Calculated properties

DFT (LDA) gives In1 Pu2 Rh2 [P4/mbm, No. 127] a computed electronic band gap of 0.0 eV. PET-MAD-S 1.6 (machine-learned potential) predicts that P2 Pt10 Ti1 Zn1 [I4/mmm, No. 139] has a single-crystal elastic constant C44 of 58.71 GPa, a Poisson's ratio (Voigt–Reuss–Hill average) of 0.345, a longitudinal acoustic velocity (polycrystalline average) of 4.238 km/s, a transverse elastic wave velocity in the polycrystal of 2.063 km/s and a Debye temperature from elastic constants of 279.1 K.